compound	symmetry	functional	remark	result
PbSn4O9	C2	MACE-MPA-0 (machine-learned potential)	doubtful: the cell is unstable against strain in DFT	shear modulus (Hill average) 19.85 GPa; Young's modulus (Hill average) 54.75 GPa; Poisson's ratio (Hill average) 0.379; longitudinal speed of sound in a polycrystal 4.091 km/s; transverse speed of sound in a polycrystal 1.806 km/s; elastic Debye temperature 240.4 K
GaHg<sub>2</sub>NaS<sub>4</sub>	P1, #1	PET-OMat-S (machine-learned potential)	-	shear modulus (Hill average) 13.30 GPa; Young's modulus (Hill average) 36.12 GPa; highest zone-centre vibration of the computed cell 358.1 cm⁻¹; energy relative to the I-42m order 22.17 meV/atom; Poisson's ratio (Hill average) 0.358; longitudinal speed of sound in a polycrystal 3.450 km/s
TiW<sub>4</sub>Nb<sub>2</sub>Ta	R-3m, #166	MACE-MPA-0 (machine-learned potential)	-	shear modulus (Hill average) 79.65 GPa; Young's modulus (Hill average) 215.8 GPa; elastic constant C11 349.7 GPa; elastic constant C12 186.7 GPa; elastic constant C13 207.3 GPa; elastic constant C33 320.1 GPa
VSe	Cmcm, #63	r2SCAN	-	shear modulus (Hill average) 51.71 GPa; Young's modulus (Hill average) 129.0 GPa; largest spin moment on one atom 2.481 μB; Poisson's ratio (Hill average) 0.248; longitudinal speed of sound in a polycrystal 5.137 km/s; transverse speed of sound in a polycrystal 2.975 km/s
Ru<sub>2</sub>CuIr<sub>2</sub>Co<sub>2</sub>	Pm, #6	SevenNet-l3i5 (machine-learned potential)	-	shear modulus (Hill average) 67.34 GPa; Young's modulus (Hill average) 184.0 GPa; Poisson's ratio (Hill average) 0.366; longitudinal speed of sound in a polycrystal 4.799 km/s; transverse speed of sound in a polycrystal 2.203 km/s; elastic Debye temperature 313.3 K
Ga<sub>3</sub>CdZn<sub>2</sub>Sr<sub>3</sub>Ba<sub>3</sub>	Imm2, #44	PET-OMAD-S (machine-learned potential)	-	shear modulus (Hill average) 16.26 GPa; Young's modulus (Hill average) 40.84 GPa; Poisson's ratio (Hill average) 0.256; longitudinal speed of sound in a polycrystal 3.122 km/s; transverse speed of sound in a polycrystal 1.788 km/s; elastic Debye temperature 188.9 K
Pb2Zn2STe3	C2/m	MACE-MPA-0 (machine-learned potential)	-	shear modulus (Hill average) 9.91 GPa; Young's modulus (Hill average) 24.58 GPa; Poisson's ratio (Hill average) 0.240; longitudinal speed of sound in a polycrystal 2.159 km/s; transverse speed of sound in a polycrystal 1.262 km/s; elastic Debye temperature 131.2 K
Hg3Mn3Se2Te4	P3m1	SevenNet-0 (machine-learned potential)	-	shear modulus (Hill average) 7.15 GPa; Young's modulus (Hill average) 20.19 GPa; elastic constant C11 45.80 GPa; elastic constant C12 33.19 GPa; elastic constant C13 31.60 GPa; elastic constant C33 58.73 GPa